Relaxed structures from a DFT study of Au on Si's site at the Frank partial of vacancy type in Si (Fd-3m)

They can include metastable forms and reference structures, such as a clean host or a free molecule. Learned potentials proposed many of the starting structures, and made any amorphous part.

The defect in the dipole's cell (AuSi615, charge +1), relaxed in r2SCAN:
616
Lattice="21.269 -20.057 -2.2998 19.0102 20.057 1.6686 0 0 15.3992" pbc="T T T"
Si 34.027 -6.045 -0.576
Si 34.03 -3.648 -0.591
Si 29.567 -3.128 -0.584
Si 36.265 -2.79 -0.605
Si 31.85 -7.047 -0.541
Si 22.994 -13.388 -0.361
Si 23.025 -11.036 -0.367
Si 29.711 -10.593 -0.447
Si 25.253 -10.165 -0.398
Si 25.286 -7.807 -0.4
Si 20.735 -7.305 -0.362
Si 27.474 -6.803 -0.443
Si 20.726 -4.998 -0.36
Si 27.5 -4.428 -0.423
Si 22.926 -4.225 -0.37
Si 18.613 -1.139 -0.372
Si 18.431 -17.28 -0.329
Si 20.706 -16.527 -0.341
Si 20.738 -14.177 -0.338
Si 16.183 -13.323 -0.298
Si 16.197 -10.961 -0.292
Si 18.48 -10.346 -0.329
Si 18.495 -8.027 -0.339
Si 14.022 -6.883 -0.295
Si 14.037 -4.547 -0.334
Si 16.346 -4.173 -0.348
Si 22.769 -1.944 -0.314
Si 24.876 -1.115 -0.259
Si 11.762 -9.715 -0.192
Si 11.728 -7.325 -0.162
Si 24.763 1.159 -0.203
Si 7.357 -6.054 -0.082
Si 7.389 -3.635 -0.041
Si 9.66 -2.887 -0.047
Si 2.814 -0.381 0.046
Si 0.563 0.391 0.028
Si 26.998 1.451 -0.009
Si 7.311 0.441 0.129
Si 9.549 -0.347 0.24
Si 30.561 0.394 1.187
Si 32.885 -2.872 1.335
Si 13.185 -1.369 1.267
Si 32.845 -0.438 1.261
Si 39.69 -0.381 1.312
Si 37.437 0.392 1.296
Si 30.704 -6.313 1.385
Si 30.708 -3.879 1.354
Si 15.465 -1.141 1.429
Si 30.6 2.923 1.391
Si 32.875 3.662 1.378
Si 32.917 6.08 1.415
Si 26.367 -13.257 1.536
Si 26.394 -10.88 1.523
Si 28.572 -9.879 1.483
Si 28.604 -7.488 1.478
Si 24.115 -7.155 1.532
Si 24.116 -4.834 1.543
Si 26.289 -3.864 1.507
Si 15.44 1.125 1.525
Si 28.558 7.353 1.491
Si 28.521 9.743 1.521
Si 21.858 -17.289 1.58
Si 24.117 -16.491 1.57
Si 17.313 -14.13 1.619
Si 24.139 -14.128 1.561
Si 19.59 -13.43 1.592
Si 19.619 -11.092 1.591
Si 21.871 -10.326 1.563
Si 15.115 -10.092 1.641
Si 21.891 -7.996 1.559
Si 15.11 -7.748 1.626
Si 17.402 -7.243 1.59
Si 17.424 -4.944 1.578
Si 19.645 -4.228 1.571
Si 12.968 -3.656 1.59
Si 19.634 -1.921 1.56
Si 26.202 -1.572 1.584
Si 21.784 -1.149 1.614
Si 17.549 1.947 1.601
Si 23.96 4.188 1.649
Si 26.265 4.572 1.645
Si 26.265 6.909 1.614
Si 21.788 8.038 1.649
Si 21.798 10.358 1.647
Si 24.08 10.982 1.615
Si 24.091 13.344 1.626
Si 12.84 -10.638 1.717
Si 21.74 1.155 1.681
Si 17.363 4.226 1.674
Si 12.776 4.421 1.735
Si 19.564 5.004 1.664
Si 19.548 7.311 1.672
Si 14.991 7.807 1.712
Si 15.02 10.167 1.717
Si 17.248 11.042 1.687
Si 17.275 13.395 1.688
Si 19.531 14.186 1.665
Si 19.558 16.537 1.675
Si 21.831 17.292 1.664
Si 8.413 -6.995 1.826
Si 10.659 -6.369 1.789
Si 10.662 -3.948 1.836
Si 23.893 1.911 1.765
Si 12.801 6.798 1.753
Si 10.56 10.603 1.774
Si 3.973 -3.55 1.913
Si 6.244 -2.802 1.901
Au 27.907 0.212 1.863
Si 3.993 2.801 1.945
Si 10.693 3.147 1.93
Si 6.229 3.662 1.934
Si 6.239 6.056 1.909
Si 8.417 7.058 1.876
Si 6.194 -0.388 2.029
Si 3.954 0.408 1.982
Si 10.568 0.681 2.221
Si 12.611 -0.118 3.135
Si 36.27 -2.791 3.239
Si 29.683 -0.725 3.187
Si 36.289 -0.397 3.204
Si 34.042 0.397 3.17
Si 31.853 -7.052 3.303
Si 34.03 -6.05 3.271
Si 34.038 -3.655 3.254
Si 29.592 -3.167 3.309
Si 34.017 2.816 3.285
Si 36.29 3.562 3.271
Si 29.711 -10.594 3.403
Si 27.47 -6.793 3.415
Si 27.493 -4.417 3.42
Si 16.465 -1.904 3.373
Si 14.23 1.584 3.445
Si 29.644 4 3.353
Si 29.634 6.412 3.396
Si 31.878 7.032 3.357
Si 18.433 -17.28 3.52
Si 20.708 -16.527 3.508
Si 20.739 -14.177 3.512
Si 22.995 -13.388 3.489
Si 23.026 -11.036 3.483
Si 18.485 -10.34 3.522
Si 25.254 -10.163 3.455
Si 18.504 -8.02 3.512
Si 25.286 -7.805 3.452
Si 20.745 -7.293 3.489
Si 20.745 -4.983 3.492
Si 14.038 -4.548 3.517
Si 16.346 -4.173 3.502
Si 22.949 -4.205 3.478
Si 22.855 -1.915 3.517
Si 18.612 -1.139 3.471
Si 24.998 -1.118 3.524
Si 18.561 1.162 3.526
Si 25.179 7.778 3.541
Si 25.171 10.124 3.532
Si 27.448 10.672 3.464
Si 16.188 -13.321 3.554
Si 16.203 -10.958 3.559
Si 14.022 -6.882 3.556
Si 25.029 1.153 3.649
Si 20.707 1.933 3.585
Si 27.35 3.691 3.579
Si 13.977 3.869 3.634
Si 20.661 4.241 3.583
Si 16.167 4.82 3.609
Si 22.882 4.959 3.572
Si 16.159 7.148 3.628
Si 22.89 7.261 3.57
Si 18.386 7.996 3.602
Si 18.401 10.329 3.606
Si 13.878 10.886 3.648
Si 20.654 11.099 3.578
Si 13.902 13.263 3.642
Si 20.679 13.439 3.584
Si 16.129 14.136 3.616
Si 22.956 14.143 3.559
Si 16.147 16.5 3.614
Si 18.405 17.298 3.602
Si 11.763 -9.712 3.66
Si 11.729 -7.324 3.689
Si 11.664 7.494 3.69
Si 11.699 9.883 3.69
Si 7.357 -6.053 3.768
Si 7.389 -3.635 3.808
Si 9.659 -2.887 3.803
Si 9.547 3.894 3.849
Si 9.558 6.325 3.799
Si 2.813 -0.38 3.895
Si 0.562 0.391 3.875
Si 27.333 1.382 3.891
Si 7.364 2.877 3.862
Si 7.31 0.442 3.978
Si 9.548 -0.348 4.09
Si 30.777 0.358 5.027
Si 13.185 -1.369 5.115
Si 32.992 -0.442 5.102
Si 37.438 0.392 5.142
Si 30.724 -6.34 5.244
Si 30.743 -3.922 5.213
Si 32.914 -2.879 5.185
Si 39.69 -0.381 5.16
Si 30.626 2.909 5.239
Si 32.892 3.657 5.231
Si 28.573 -9.88 5.334
Si 28.609 -7.491 5.328
Si 15.465 -1.139 5.276
Si 32.924 6.078 5.267
Si 28.561 7.359 5.343
Si 21.858 -17.289 5.431
Si 24.117 -16.491 5.421
Si 24.14 -14.128 5.411
Si 19.596 -13.425 5.442
Si 26.367 -13.258 5.387
Si 19.624 -11.085 5.442
Si 26.395 -10.881 5.374
Si 21.877 -10.317 5.413
Si 21.9 -7.983 5.411
Si 17.401 -7.242 5.439
Si 24.125 -7.137 5.384
Si 17.425 -4.944 5.426
Si 24.13 -4.807 5.399
Si 19.646 -4.226 5.417
Si 26.318 -3.854 5.376
Si 12.967 -3.655 5.439
Si 19.65 -1.92 5.391
Si 21.805 -1.152 5.436
Si 15.439 1.126 5.373
Si 17.548 1.948 5.443
Si 28.522 9.747 5.374
Si 17.32 -14.126 5.47
Si 15.112 -10.094 5.491
Si 15.11 -7.75 5.476
Si 26.115 -1.552 5.516
Si 21.776 1.151 5.49
Si 17.363 4.227 5.521
Si 23.969 4.179 5.488
Si 26.265 4.575 5.496
Si 19.564 5.005 5.509
Si 26.27 6.914 5.458
Si 19.547 7.312 5.521
Si 21.787 8.039 5.497
Si 21.798 10.359 5.496
Si 17.247 11.043 5.536
Si 24.079 10.983 5.464
Si 24.091 13.345 5.475
Si 17.275 13.396 5.536
Si 19.53 14.187 5.514
Si 19.558 16.538 5.523
Si 21.831 17.293 5.513
Si 12.837 -10.644 5.567
Si 10.658 -6.367 5.639
Si 23.943 1.894 5.55
Si 12.775 4.421 5.584
Si 12.8 6.799 5.602
Si 14.99 7.808 5.561
Si 15.02 10.168 5.566
Si 10.562 10.6 5.621
Si 8.412 -6.994 5.677
Si 10.662 -3.948 5.686
Si 8.417 7.057 5.726
Si 3.972 -3.548 5.762
Si 6.244 -2.801 5.75
Si 3.954 0.407 5.832
Si 3.993 2.801 5.795
Si 10.693 3.146 5.78
Si 6.228 3.662 5.784
Si 6.239 6.056 5.759
Si 6.194 -0.388 5.879
Si 27.722 0.158 5.916
Si 10.566 0.68 6.07
Si 29.727 -0.674 6.873
Si 12.61 -0.119 6.983
Si 34.094 0.402 7.038
Si 34.037 -6.053 7.125
Si 34.049 -3.658 7.109
Si 29.599 -3.147 7.118
Si 36.281 -2.792 7.094
Si 36.324 -0.398 7.07
Si 34.032 2.819 7.14
Si 36.301 3.567 7.123
Si 31.864 -7.066 7.163
Si 16.474 -1.901 7.214
Si 29.628 3.976 7.199
Si 29.627 6.396 7.243
Si 31.871 7.024 7.206
Si 22.996 -13.385 7.339
Si 23.028 -11.032 7.333
Si 29.713 -10.596 7.254
Si 25.255 -10.159 7.303
Si 25.29 -7.798 7.302
Si 20.738 -7.299 7.339
Si 27.478 -6.794 7.264
Si 20.734 -4.991 7.341
Si 27.514 -4.414 7.28
Si 16.346 -4.17 7.349
Si 22.934 -4.215 7.33
Si 18.622 -1.138 7.307
Si 14.225 1.584 7.29
Si 27.446 10.675 7.315
Si 18.438 -17.278 7.373
Si 20.711 -16.525 7.36
Si 20.741 -14.175 7.363
Si 16.185 -13.323 7.403
Si 16.2 -10.961 7.408
Si 18.482 -10.343 7.371
Si 18.499 -8.024 7.361
Si 14.021 -6.88 7.404
Si 14.039 -4.546 7.365
Si 22.777 -1.931 7.384
Si 24.886 -1.105 7.429
Si 18.579 1.163 7.356
Si 20.73 1.932 7.405
Si 27.325 3.687 7.428
Si 20.661 4.239 7.426
Si 22.879 4.952 7.413
Si 22.894 7.256 7.412
Si 25.18 7.777 7.387
Si 18.383 7.997 7.449
Si 25.171 10.123 7.379
Si 20.653 11.101 7.426
Si 20.678 13.44 7.433
Si 22.954 14.146 7.407
Si 11.761 -9.713 7.508
Si 11.73 -7.325 7.538
Si 24.852 1.164 7.55
Si 13.976 3.87 7.483
Si 16.165 4.822 7.455
Si 16.158 7.149 7.477
Si 11.665 7.493 7.54
Si 11.7 9.883 7.54
Si 18.399 10.33 7.454
Si 13.879 10.885 7.498
Si 13.904 13.262 7.492
Si 16.13 14.136 7.466
Si 16.149 16.5 7.463
Si 18.407 17.299 7.452
Si 7.356 -6.051 7.617
Si 9.559 6.325 7.65
Si 7.388 -3.634 7.658
Si 9.659 -2.886 7.652
Si 2.812 -0.381 7.745
Si 0.561 0.391 7.726
Si 7.365 2.877 7.713
Si 9.547 3.893 7.699
Si 7.31 0.441 7.83
Si 27.121 1.403 7.77
Si 9.549 -0.348 7.941
Si 30.736 0.364 8.834
Si 32.968 -0.429 8.933
Si 30.734 -3.892 9.048
Si 32.912 -2.868 9.03
Si 13.192 -1.368 8.963
Si 39.7 -0.381 9.018
Si 37.454 0.394 9.005
Si 30.721 -6.322 9.084
Si 15.473 -1.139 9.12
Si 30.619 2.909 9.087
Si 32.888 3.655 9.08
Si 32.921 6.074 9.115
Si 26.368 -13.256 9.236
Si 26.396 -10.879 9.223
Si 28.575 -9.879 9.184
Si 28.613 -7.487 9.179
Si 24.122 -7.14 9.233
Si 24.123 -4.811 9.247
Si 26.311 -3.86 9.223
Si 19.616 -1.923 9.25
Si 15.442 1.127 9.211
Si 28.555 7.355 9.19
Si 28.523 9.743 9.221
Si 21.858 -17.288 9.283
Si 24.117 -16.49 9.271
Si 17.317 -14.127 9.32
Si 24.14 -14.127 9.261
Si 19.594 -13.426 9.292
Si 19.622 -11.087 9.291
Si 21.876 -10.319 9.262
Si 15.109 -10.097 9.339
Si 21.897 -7.986 9.259
Si 15.107 -7.752 9.324
Si 17.397 -7.245 9.288
Si 17.419 -4.947 9.275
Si 19.638 -4.229 9.267
Si 12.968 -3.654 9.287
Si 21.759 -1.149 9.303
Si 17.551 1.948 9.274
Si 23.949 4.193 9.344
Si 26.25 4.583 9.341
Si 26.264 6.916 9.308
Si 21.785 8.037 9.34
Si 21.797 10.359 9.342
Si 24.077 10.987 9.309
Si 24.089 13.348 9.322
Si 12.835 -10.647 9.414
Si 26.078 -1.566 9.37
Si 21.699 1.153 9.36
Si 23.837 1.92 9.449
Si 17.361 4.226 9.367
Si 12.777 4.42 9.435
Si 19.56 5.004 9.354
Si 19.546 7.312 9.366
Si 14.992 7.806 9.412
Si 15.021 10.166 9.417
Si 17.248 11.042 9.386
Si 17.275 13.395 9.387
Si 19.531 14.186 9.364
Si 19.558 16.537 9.374
Si 21.831 17.292 9.364
Si 8.413 -6.995 9.525
Si 10.659 -6.367 9.487
Si 10.662 -3.947 9.534
Si 12.802 6.798 9.453
Si 10.567 10.591 9.477
Si 3.972 -3.55 9.613
Si 6.243 -2.802 9.601
Si 3.992 2.8 9.646
Si 10.695 3.145 9.63
Si 6.228 3.661 9.635
Si 6.239 6.055 9.609
Si 8.417 7.056 9.577
Si 6.191 -0.388 9.73
Si 27.685 0.137 9.733
Si 3.95 0.407 9.684
Si 10.574 0.679 9.921
Si 29.706 -0.67 10.695
Si 12.621 -0.117 10.832
Si 36.275 -2.79 10.943
Si 36.306 -0.396 10.918
Si 34.068 0.403 10.885
Si 31.857 -7.052 11.008
Si 34.033 -6.047 10.973
Si 34.041 -3.652 10.958
Si 29.587 -3.139 10.962
Si 34.025 2.819 10.991
Si 36.296 3.566 10.973
Si 29.617 3.976 11.046
Si 29.714 -10.597 11.102
Si 27.475 -6.792 11.113
Si 27.505 -4.411 11.13
Si 16.459 -1.904 11.07
Si 14.242 1.584 11.14
Si 29.622 6.395 11.091
Si 31.867 7.021 11.054
Si 18.431 -17.28 11.224
Si 20.707 -16.527 11.21
Si 20.738 -14.176 11.212
Si 22.994 -13.387 11.189
Si 23.026 -11.034 11.183
Si 18.479 -10.345 11.22
Si 25.254 -10.161 11.153
Si 18.496 -8.026 11.21
Si 25.288 -7.8 11.152
Si 20.735 -7.302 11.188
Si 20.728 -4.995 11.189
Si 14.035 -4.549 11.214
Si 16.342 -4.174 11.198
Si 22.928 -4.218 11.179
Si 22.754 -1.937 11.235
Si 18.604 -1.139 11.168
Si 18.529 1.162 11.212
Si 25.169 7.793 11.229
Si 25.167 10.133 11.225
Si 27.445 10.674 11.161
Si 16.182 -13.325 11.252
Si 16.197 -10.963 11.256
Si 14.019 -6.883 11.253
Si 24.86 -1.11 11.279
Si 20.664 1.938 11.267
Si 27.311 3.689 11.265
Si 13.979 3.867 11.334
Si 20.648 4.245 11.277
Si 16.168 4.818 11.307
Si 22.864 4.968 11.266
Si 16.16 7.146 11.328
Si 22.884 7.267 11.262
Si 18.387 7.994 11.3
Si 18.401 10.327 11.305
Si 20.655 11.097 11.276
Si 13.907 13.261 11.346
Si 20.678 13.437 11.283
Si 16.132 14.135 11.318
Si 22.955 14.142 11.259
Si 16.153 16.499 11.317
Si 18.409 17.298 11.305
Si 11.76 -9.715 11.356
Si 11.727 -7.326 11.386
Si 24.828 1.158 11.391
Si 11.667 7.49 11.393
Si 11.703 9.878 11.394
Si 13.881 10.884 11.35
Si 7.357 -6.053 11.466
Si 7.389 -3.635 11.508
Si 9.66 -2.886 11.502
Si 9.548 3.892 11.549
Si 9.56 6.323 11.499
Si 2.812 -0.381 11.601
Si 0.56 0.391 11.585
Si 27.1 1.401 11.58
Si 7.366 2.876 11.562
Si 7.312 0.441 11.678
Si 9.55 -0.348 11.789
Si 30.699 0.37 12.679
Si 13.189 -1.368 12.817
Si 32.937 -0.427 12.783
Si 30.713 -6.315 12.932
Si 30.72 -3.882 12.901
Si 32.899 -2.864 12.878
Si 39.681 -0.381 12.872
Si 37.423 0.392 12.863
Si 30.607 2.908 12.934
Si 32.878 3.654 12.929
Si 28.575 -9.882 13.03
Si 28.612 -7.492 13.025
Si 15.469 -1.14 12.979
Si 32.917 6.072 12.964
Si 28.551 7.354 13.038
Si 21.858 -17.289 13.131
Si 24.117 -16.491 13.12
Si 24.139 -14.128 13.11
Si 19.591 -13.428 13.141
Si 26.367 -13.258 13.084
Si 19.62 -11.089 13.14
Si 26.395 -10.881 13.072
Si 21.874 -10.321 13.112
Si 21.894 -7.987 13.108
Si 17.396 -7.248 13.138
Si 24.12 -7.141 13.083
Si 17.415 -4.949 13.125
Si 24.12 -4.812 13.094
Si 19.635 -4.232 13.117
Si 26.305 -3.853 13.076
Si 12.968 -3.655 13.138
Si 19.613 -1.926 13.104
Si 15.443 1.126 13.076
Si 26.253 6.932 13.144
Si 28.52 9.742 13.069
Si 17.313 -14.129 13.169
Si 15.107 -10.1 13.189
Si 15.104 -7.754 13.173
Si 26.062 -1.557 13.209
Si 21.758 -1.151 13.161
Si 21.663 1.152 13.196
Si 17.552 1.947 13.151
Si 17.362 4.226 13.223
Si 23.939 4.199 13.187
Si 26.237 4.607 13.17
Si 19.561 5.004 13.213
Si 19.547 7.312 13.221
Si 21.786 8.038 13.197
Si 21.798 10.358 13.196
Si 17.249 11.041 13.237
Si 24.079 10.983 13.164
Si 24.091 13.344 13.175
Si 17.276 13.394 13.239
Si 19.531 14.185 13.215
Si 19.558 16.536 13.226
Si 21.831 17.291 13.215
Si 12.831 -10.649 13.263
Si 10.659 -6.368 13.337
Si 23.79 1.926 13.269
Si 12.778 4.418 13.285
Si 12.803 6.796 13.304
Si 14.992 7.805 13.263
Si 15.021 10.165 13.269
Si 10.564 10.599 13.323
Si 8.412 -6.995 13.375
Si 10.662 -3.948 13.385
Si 8.418 7.055 13.425
Si 3.973 -3.55 13.463
Si 6.245 -2.802 13.45
Si 3.956 0.407 13.533
Si 3.994 2.801 13.495
Si 10.694 3.146 13.48
Si 6.229 3.661 13.484
Si 6.24 6.055 13.458
Si 6.196 -0.388 13.579
Si 27.637 0.178 13.564
Si 10.569 0.68 13.771
Si 29.643 -0.66 14.546
Si 12.612 -0.119 14.685
Si 36.265 -0.396 14.78
Si 34.004 0.399 14.759
Si 34.013 2.819 14.842
Si 36.288 3.563 14.822
Si 16.465 -1.903 14.925
Si 29.596 3.965 14.895
Si 29.614 6.389 14.939
Si 31.861 7.018 14.903
Si 14.23 1.582 14.996
Si 27.447 10.672 15.012
Si 18.563 1.164 15.082
Si 20.71 1.934 15.146
Si 27.279 3.713 15.084
Si 20.657 4.242 15.133
Si 22.876 4.96 15.125
Si 22.889 7.261 15.119
Si 25.178 7.777 15.09
Si 25.17 10.122 15.081
Si 20.655 11.098 15.128
Si 20.68 13.438 15.134
Si 22.956 14.143 15.109
Si 13.978 3.867 15.185
Si 16.167 4.819 15.159
Si 16.16 7.146 15.179
Si 11.666 7.494 15.241
Si 18.386 7.995 15.152
Si 11.7 9.884 15.242
Si 18.401 10.328 15.156
Si 13.878 10.887 15.2
Si 13.901 13.265 15.195
Si 16.129 14.137 15.168
Si 16.146 16.501 15.168
Si 18.404 17.298 15.155
Si 9.559 6.325 15.349
Si 7.366 2.877 15.412
Si 9.548 3.893 15.398
